Crystal, Method, Interface energy E_int [J m⁻²]
ZnTe(001) contacted by Dy, DFT-r2SCAN, -2.04
V3Sn on AlN(10-10), DFT-r2SCAN, 2.13
3C-SiC(110) contacted by NbAu₂, DFT-r2SCAN, 2.29
"Si(111) contacted by Ni₂Si, with segregated Te", DFT-r2SCAN, 1.04
AlN(0001) contacted by VRh₃, DFT-r2SCAN, 2.37
3C-SiC(110) contacted by AuGa, DFT-r2SCAN, 1.80
6H-SiC(000-1) contacted by Na, DFT-r2SCAN, 2.11
α-Ga₂O₃(0001) contacted by PdCu₃, DFT-r2SCAN, 1.77
AlN(10-10) contacted by NiAs, DFT-r2SCAN, 2.09
Ru on In2AsP(001), DFT-r2SCAN, 0.61
Hf3Rh5 on N-terminated diamond(110), DFT-r2SCAN, 6.05
c-BN(110) contacted by Er₅Ga₃, DFT-r2SCAN, 2.49
AlAs(110) contacted by C₄₉-TiSi₂, DFT-r2SCAN, 1.42
Si(110) contacted by SrGe, DFT-r2SCAN, 0.64
ZnO(000-1) contacted by VPd₂, DFT-r2SCAN, -0.37
"Mo5Si3 on Si(111), with segregated B", DFT-r2SCAN, 1.36